compound, symmetry, method, result
HfBi, P2_13, r2SCAN, bare Drude plasma energy 3.94 eV; lowest plasmon frequency 16.60 eV; solar absorptance of an opaque sample 49 %; luminous transmittance T_lum for a 10 nm thin film 23 %; absorptive part ε2 of the interband dielectric function averaged from 800 to 2500 nm 21
Rb4HfO4, P-1, r2SCAN, me* (DOS) 0.48 m0; Nc at 300 K 8.3e+18 cm⁻³; E_CB2 − E_CB1 1.36 eV; hole eff. mass 8.7 m0; mdh* 8.4 m0; NV (300 K) 6.1e+20 cm⁻³
Zr5Ge3P, P6_3/mcm, r2SCAN, ΔEf -1.06 eV/atom
Sc4Zn2InGa, R-3m, r2SCAN, R at λ = 450 nm 50 %; R at λ = 550 nm 53 %; R at λ = 633 nm 56 %; R at λ = 650 nm 56 %